| Formula | Space group | Method | DOS at the Fermi level [per eV per atom] |
|---|---|---|---|
| Pd6Cu3Sn | P21/m | r²SCAN | 0.34 |
| intermetallic Co<sub>2</sub>Pd<sub>9</sub>Cu | P4/mmm, #123 | r²SCAN | 0.94 |
| cesium vanadium fluoride (CsV<sub>3</sub>F<sub>9</sub>) | P6/mmm, #191 | r2SCAN+U | 0.28 |
| Sc4Sb2TeSe | P2/m | r²SCAN | 0.50 |
| intermetallic ScRh<sub>4</sub> | I4/m, #87 | r²SCAN | 0.99 |
| Zr<sub>2</sub>Sc<sub>4</sub>N<sub>3</sub>S<sub>3</sub> | C2/c, #15 | r²SCAN | 0.26 |
| hafnium vanadium silicide (HfVSi) | Pnma, #62 | r²SCAN | 0.58 |
| Sr2RhPt | Amm2 | r²SCAN | 0.54 |
| intermetallic Zr<sub>3</sub>PdZn<sub>3</sub> | Imm2, #44 | r²SCAN | 0.73 |
| MgTaRu2 | Fm-3m | r²SCAN | 0.70 |
| intermetallic TbGa | Cmcm, #63 | r²SCAN | 0.57 |
| intermetallic YZr<sub>2</sub>Zn<sub>3</sub> | P4/mmm, #123 | r²SCAN | 0.58 |